Computed values

Within PBE0-D3(BJ)//ωB97X-D3(BJ), the gas-phase dissociative ionization e⁻ + ReOCl → ReO + Cl⁺ + 2 e⁻ (remark: not checked against measurements; a ground state's spin is unsure; lacks the spin-orbit correction) is found to have a thermochemical threshold energy at 0 K of 17.66 eV.
Within ωB97M-V without VV10//ωB97X-D3(BJ), gaseous nPrCHO (name: butanal) is found to have a dipole moment of 2.70 D and a mean static electronic polarizability of 8.15 Å³.
the reaction W(cyclo[CCHCHCHCH])(Cp)* → W(Cp)* + cyclo[CCHCHCHCH]* on W(110) was studied in harmonic transition-state theory on r²SCAN+rVV10//rev-vdW-DF2 (remark: the same calculation in rev-vdW-DF2 missed its lab check on barriers), where its log10 of the forward rate constant in s⁻¹ (200 °C) equals 2.1, its log10 of the forward rate constant in s⁻¹ (300 °C) equals 4.0, its log10 of the forward rate constant in s⁻¹ (400 °C) equals 5.4 and its log10 of the backward rate constant in s⁻¹ (300 °C, per site at unit coverages) equals 7.2.
Within RPBE//rev-vdW-DF2, an adlayer of CHC on Al-terminated RuAl(100) (1.07 nm² cell) (remark: not checked against measurements) is found to have a mean formation energy per adsorbate (0.9 per nm², against CH4(g) and H2(g)) of 3.94 eV, a mean formation energy per adsorbate (1.9 per nm², against CH4(g) and H2(g)) of 3.94 eV, a mean formation energy per adsorbate (3.7 per nm², against CH4(g) and H2(g)) of 4.00 eV, a mean formation energy per adsorbate (5.6 per nm², against CH4(g) and H2(g)) of 4.08 eV, a mean formation energy per adsorbate (7.4 per nm², against CH4(g) and H2(g)) of 4.15 eV and a mean formation energy per adsorbate (8.4 per nm², against CH4(g) and H2(g)) of 4.24 eV.